According to DFT (PBEsol), the (110) surface of Ru2PtNi (Pmmm) (6.5 Å film) has a work function of 5.27 eV.

According to vdW-DF, a neutral S vacancy (site 3 of 3) in TaMoS3Se (P3m1) (24-atom cell) has an average DOS within approximately ±0.4 eV of the Fermi level of 0.234 states/eV per atom.

According to MACE-MPA-0 (machine-learned potential), MgHf2O5 (Cmcm) (remark: without LO-TO splitting) has an ω_max(Γ) of 682 1/cm.

At the PW91 level, the Si2CGe (11-20) surface (P3m1, #156) (5.2 Å film) (remark: doubtful: it includes the strain energy of another functional's geometry) shows a surface energy of 0.58 J m⁻².

At the DFT (r2SCAN) level, W2MoSi6 (C222, #21) shows a unit-cell parameter a of 4.579 Å, a lattice constant b of 7.939 Å, a lattice constant c of 6.597 Å, a density ρ of 8.753 g/cm³, an average distance from each atom to its closest neighbor of 2.558 Å and a minimum interatomic distance of 2.551 Å.

At the DFT (PBEsol) level, a neutral S vacancy (next to 1 Mo and 2 W) in WMoS4 (Pmma) (24-atom cell, from the pure elements) (remark: doubtful: it includes the strain energy of another functional's geometry) shows an energy of formation of 3.54 eV.

According to DFT (r2SCAN), the neutral Nb vacancy (VNb) in lithium niobite (LiNbO2) (32-atom cell) (remark: doubtful: the moment doesn't fit the electron count, so bands are partly filled on this k-mesh) has a total spin magnetic moment of the cell of 1.123 μ_B and a maximum local spin moment of 0.147 μ_B.

According to DFT (PBEsol), Y2AlInN4 (Pmm2, #25) has a density ρ of 6.247 g/cm³, an average distance from each atom to its closest neighbor of 2.239 Å, a unit-cell parameter a of 3.263 Å, a lattice constant b of 4.755 Å, a lattice constant c of 6.435 Å and a mean Y–neighbor distance (6 nearest neighbors) of 2.369 Å.

According to DFT (PBEsol), InGa5As6 (P31m, #157) has a unit-cell parameter a of 6.997 Å, a lattice constant c of 6.654 Å, a density ρ of 5.374 g/cm³, an average distance from each atom to its closest neighbor of 2.463 Å and a minimum interatomic distance of 2.432 Å.

According to DFT (r2SCAN), a neutral single vacancy (VAg) in Ag (27-atom cell) has a mean radial displacement of the defect's first coordination shell (positive outward) of -0.035 Å and a maximum displacement of a host atom from its unrelaxed position of 0.035 Å.

According to SevenNet-l3i5 (machine-learned potential), the (100) face of TiO2(B) (C2/m, #12) (11.7 Å film) has a surface energy of 0.69 J m⁻². In the lab, TiO2 (rutile, P42/mnm) shows a mean surface energy of 2.2 J/m² (anhydrous surface).

At the DFT (PBE) level, C substituting for P in Li2Zn2PAs (R3m) (under +1.2% of biaxial strain in the (0001) plane ({111} on the underlying cubic axes), 1 in 4) shows a ΔE_sub of 3.72 eV.

According to DFT (PBEsol), the L11 PtCu (11-20) surface (R-3m, #166) (9.5 Å film) has an average distance from each atom to its closest neighbor of 2.575 Å, a film thickness t from the outermost nuclear positions of 7.896 Å and a minimum interatomic distance of 2.539 Å.

At the HSE06@PBE level, the (010) surface of Ge2SiN4 (P21/m) (6.0 Å film) shows a CBM depth below vacuum of 4.35 eV.

According to DFT (r2SCAN), a Pt atom occupying an In lattice site (PtIn) in InAlO2 (P63/mmc, #194) (1 in 8) (remark: doubtful) has a total spin magnetic moment of the cell of 0.250 μ_B and a maximum local spin moment of 0.033 μ_B.

According to DFT (PBE), the HfZr2CN2 (010) surface (Immm, #71) (4.6 Å film) has a surface energy of 1.60 J m⁻².